* CCO* → CO* + C* on Ir(100): RPBE//rev-vdW-DF2 (remark: not checked against measurements) energy of reaction with all species adsorbed separately -1.00 eV
* the reaction SiH2CH3* → SiHCH3* + H* on Mo/Si-terminated tetragonal MoSi2(110): r2SCAN+rVV10//rev-vdW-DF2 (remark: not checked against measurements) energy of reaction with all species adsorbed separately -0.38 eV
* CH3CH2OH* → CH3CHOH* + H* on Rh(111) with 2.5 nm⁻² of preadsorbed N,N'-dimethylacetamidinate, 1.57 nm² cell, Me-amd: N,N'-dimethylacetamidinate: optB88-vdW//rev-vdW-DF2 (remark: not checked against measurements) energy of reaction with all species adsorbed separately 0.10 eV
* dmap (1-dimethylamino-2-propoxide) elimination step Al(dmap)(CH3)2* → Al(CH3)2* + dmap* on Al-terminated NiAl(100), dmap: 1-dimethylamino-2-propoxide: rev-vdW-DF2 (remark: this method puts whole depositions too far uphill) energy of reaction with all species adsorbed separately -0.13 eV
* bond-breaking step HCOOH* → CHOH* + O* on chlorine-precovered molybdenum (321), 7.2 Cl nm⁻², 1.11 nm² cell: rev-vdW-DF2 (remark: not checked against measurements; the layer rearranges into a higher form than its reference, and a lower one may exist) energy of reaction with all species adsorbed separately -0.98 eV
* step in which adsorbed Pt(CH2CHCH2) and adsorbed O react to give adsorbed Pt(CH2CHCH) and adsorbed OH on Pt(111): r2SCAN+rVV10//rev-vdW-DF2 (remark: this method puts whole depositions too far uphill) energy of reaction with all species adsorbed separately 0.25 eV
* Ta(110) with 3.3 F per nm² on its terrace, etch step *TaF + *F → TaF2(g) (the Ta is an adatom, and takes F from the terrace), 1.23 nm² cell: RPBE//r2SCAN+rVV10 (remark: not checked against measurements; its electronic state is in doubt; the open-shell product is less sure) overall reaction energy to the desorbed products 3.64 eV
* reaction AlCl3* + CuI* → AlCl3I* + Cu* on Al/Cu-terminated η2-CuAl(001) (axes b < c < a): r2SCAN+rVV10//rev-vdW-DF2 (remark: this method puts whole depositions too far uphill) energy of reaction with all species adsorbed separately 0.90 eV
* silicon (100)-(2×1) with a single fluorine on each dimer atom, etch step (*Ge)2(*GeF)SiF + F(g) → (*Ge)(*GeF)SiF2 + *Ge• (F• breaking the Si-Ge back bond, from the Si side; Ge in place of three of the site's Si neighbours), 1.18 nm² cell: r2SCAN+rVV10 (remark: not checked against measurements; its electronic state is in doubt) E(product) − E(separated reactants) -3.92 eV
* surface reaction Al(CH3)Br* → AlBr* + CH3* over Al-terminated D0_23-ZrAl3(110): optB88-vdW//rev-vdW-DF2 (remark: this method puts whole depositions too far uphill) energy of reaction with all species adsorbed separately 0.42 eV
* otherwise clean Si(001)-2×1, with one Ge atom just under the site, reaction SiH2Cl* → SiH2* + Cl* (decomposition of an adsorbed fragment; the group's Cl moves to a surface Si atom that is three or more bonds from its site, and its Si atom bonds to a surface Si atom that is two bonds from its site) at the two atoms of one dimer (Si-SiH2Cl and Si-Cl), 2.36 nm² cell: HSE06-D3(BJ)//r2SCAN+rVV10 (remark: not checked against measurements; a state with two lone dangling bonds may have a lower, spin-polarized form; the reference surface relaxed to a lower form) reaction energy ΔE -0.51 eV
* β-Si3N4(0001) (NH2: 6.0 nm⁻², NH: 6.0 nm⁻²), etch step (*N)2SnF2 + HF(g) + H2O(g) → (*N)SnF3···*NH + H2O(g) (HF adding across the Sn-N back bond, with H2O as the proton's relay; once the site has reacted with 1 HF; Sn in place of the reacting Si atom; the site also has a dative bond to *NH2), 1.50 nm² cell: rev-vdW-DF2//r2SCAN+rVV10 (remark: not checked against measurements) energy of the separated products relative to the separated reactants -0.73 eV, reaction energy from separated reactants to adsorbed products -1.33 eV, E_des of the gaseous product 0.60 eV
* hydroxylated monoclinic ZrO2(-111), with 2.3 terminal OH, 2.3 bridging OH and 2.3 H2O per nm², reaction O-H* + Si2Cl6 → O-Si(SiCl3)Cl2* + HCl (first ligand exchange; SiCl3 = trichlorosilyl), 1.33 nm² cell: r2SCAN+rVV10 (remark: not checked against measurements; other bonds change too) energy of the separated products relative to the separated reactants -0.76 eV, reaction energy from isolated reactants to adsorbed products (before desorption) -1.33 eV, ΔE_des (gaseous product) 0.57 eV
* clean amorphous Al2O3 surface, ligand transfer O* + NbCl5 → O-NbCl4* + Cl*, which hands Cl to a top Al atom (originally bonded to 3 O), 1.11 nm² cell: ωB97M-V//r2SCAN+rVV10 (remark: not checked against measurements; a halogen has also taken the site of a surface O; one patch of a glass that a learned potential made) reaction energy from the separated reactants to the product, at the best site found -3.30 eV
* CH3* dissociating into CH2* and H* on Al/Co-terminated CoAl (110) precovered with 7.7 CH3 per square nanometre, 0.91 nm² cell: rev-vdW-DF2 (remark: not checked against measurements; the program warned about an electronic state) energy of reaction with all species adsorbed separately 0.16 eV
* (0001) face of AlN with 0.75 F per topmost Al atom, etch step *AlF + HCl(g) → *AlF-Cl + H (on 1 N), where Cl is shared with Al (HCl splitting its H-Cl bond), at a site with one Al that starts bonded to F at 1.67, N at 1.91, N at 1.93 and N at 1.93 Å, 1.00 nm² cell: RPBE//r2SCAN+rVV10 (remark: not checked against measurements; other bonds change too; the polar slab has an unscreened field; the product isn't quite the equation's) E(product) − E(separated reactants) 0.31 eV
* surface reaction Zr(CH3O)(CH3)(a) → Zr(CH3)(a) + CH3O(a) on ZrSi2(021) terminated by Si (cell with c < a < b): optB88-vdW//rev-vdW-DF2 (remark: this method puts whole depositions too far uphill) energy of reaction with all species adsorbed separately 0.12 eV
* dissociation step *C2H5 → *CH3 + *CH2 on the (110) facet of RuAl terminated by both Al and Ru: RPBE//rev-vdW-DF2 (remark: not checked against measurements) energy of reaction with all species adsorbed separately 0.18 eV
* non-crystalline GeSe2, reaction Se-Se + HCl → Se-Cl + H-Se of one molecule with one Se-Se bond, at one 2.34 Å bond picked for a low transition state and for a low product, with the attacked Se bonded to 1 Se and 1 Ge, and the leaving Se to 1 Se and 1 Ge at an angle of 101° to the bond: r2SCAN on r2SCAN+rVV10 geometries (remark: the same calculation in r2SCAN+rVV10 missed its lab check on reaction energies; a learned potential made the glass; the attacked bond doesn't fully break; counted from a lower form of the glass) ΔEr with respect to the isolated gas molecule and the empty glass host (exothermic if < 0) 0.41 eV
* reaction Ru(acac)2(CO)2* → Ru(acac)(CO)2* + acac* on Ru/Si-terminated CsCl-type RuSi(110), acac: acetylacetonate: RPBE//rev-vdW-DF2 (remark: this method puts whole depositions too far uphill) energy of reaction with all species adsorbed separately -1.36 eV
* bond-breaking step H2O* → OH* + H* on chlorine-precovered ruthenium (0001), 6.9 Cl nm⁻², 1.02 nm² cell: r2SCAN+rVV10//rev-vdW-DF2 (remark: not checked against measurements) energy of reaction with all species adsorbed separately 0.62 eV
* the reaction CH3CH2CH* → CH3CH2C* + H* on Si/Ti-terminated Ti5Si3(0001): RPBE//rev-vdW-DF2 (remark: not checked against measurements; the program warned about an electronic state) energy of reaction with all species adsorbed separately -1.01 eV
* bare W(110) surface, reaction F* + SiMe3* → SiMe3F (ligand's removal by a reducing agent's fragment; following SiMe3F → SiMe3* + F*; the grafted Si is bonded to three W of the surface), 1.13 nm² cell: r2SCAN+rVV10 (remark: not checked against measurements; other bonds change too) reaction energy with products at infinite separation 1.40 eV, energy change of reaction up to the adsorbed products 0.11 eV, energy required to desorb the gaseous product 1.29 eV
* non-crystalline InGaZnO4, reaction In-O + H2 → In-H + H-O of one molecule with one In-O bond, lowest found in a search over such bonds: r2SCAN on r2SCAN+rVV10 geometries (remark: the same calculation in r2SCAN+rVV10 missed its lab check on reaction energies; a learned potential made the glass; the search is unsure in glasses with a metal; reducing the cations instead may be far more favourable; may be too high, as the bonds picked for it gave no value; includes a lasting rearrangement of the glass) ΔEr with respect to the isolated gas molecule and the empty glass host (exothermic if < 0) 0.00 eV
* Co(0001) with 10.7 F per nm² on its terrace, etch step *CoF + *F → CoF2(g) (the Co is an adatom, and takes F from the terrace), 0.84 nm² cell: rev-vdW-DF2//r2SCAN+rVV10 (remark: not checked against measurements) ΔE to the adsorbed final state, prior to desorption -0.36 eV, reaction energy, final state the adsorbed product in its most stable form found -0.75 eV
* GaAs (110) surface, otherwise clean, reaction Ga(C2H5)2* → GaC2H5* + H* + C2H4(g) (β-hydride elimination; the group's β H atom goes to a surface Ga atom that is three or more bonds from its site) at two bonded surface atoms (Ga-H and As-Ga(C2H5)2), 1.35 nm² cell: rev-vdW-DF2//r2SCAN+rVV10 (remark: not checked against measurements) reaction energy with products at infinite separation 1.26 eV, energy change of reaction up to the adsorbed products 0.75 eV, energy required to desorb the gaseous product 0.51 eV
* organosilicate glass (SiCOH) with one methyl group to each Si (modelled as Si22C22O33H66), reaction Si-O + H2S → Si-SH + H-O of one molecule with one Si-O bond, lowest found in a search over such bonds: rev-vdW-DF2 on r2SCAN+rVV10 geometries (remark: the same calculation in r2SCAN+rVV10 missed its lab check on reaction energies; the glass is a bond-switching model) ΔEr with respect to the isolated gas molecule and the empty glass host (exothermic if < 0) 0.03 eV
* surface reaction SiH3N(CH3)2_ad → SiH2N(CH3)2_ad + H_ad on Si-precovered, Si-terminated C54-TiSi2(111) (8.8 Si_ad nm⁻²), 1.36 nm² cell: optB88-vdW//rev-vdW-DF2 (remark: not checked against measurements) energy of reaction with all species adsorbed separately -0.24 eV
* uncovered InP (110) crystal face, etch step *In + *PH2 + HF(g) → *In-F + PH3(g) (HF turning PH2 into PH3; once the site has reacted with 2 HF), 1.47 nm² cell: rev-vdW-DF2//r2SCAN+rVV10 (remark: not checked against measurements; other bonds change too) net energy change from separated reactants to separated products at the best site located -0.03 eV
* hydroxylated (101) surface of α-cristobalite SiO2, 4.9 OH nm⁻², all single silanols, reaction O-SiH2(NEt2)* + OH → O-SiH(NEt2)(OH)* + H (ligand's substitution by a radical; following O-H* + SiH2(NEt2)2 → O-SiH2(NEt2)* + HNEt2; the grafted Si is bonded to one O of the surface), 1.63 nm² cell: HSE06-D3(BJ)//r2SCAN+rVV10 (remark: not checked against measurements) overall reaction energy, from separated reactants to separated products -1.83 eV, reaction energy from separated reactants to adsorbed products, before desorption -1.55 eV
* reaction Hf(CH3)2(Cp)* → Hf(CH3)2* + (Cp)* on Hf/N-terminated HfN(100): rev-vdW-DF2 (remark: this method puts whole depositions too far uphill) energy of reaction with all species adsorbed separately 0.58 eV
* the reaction CuI* + H* → Cu* + HI* on Al-terminated θ-CuAl2(001) precovered with 19.2 H per nm², 1.46 nm² cell: r2SCAN+rVV10//rev-vdW-DF2 (remark: this method puts whole depositions too far uphill; the surface itself rearranges) energy of reaction with all species adsorbed separately 1.41 eV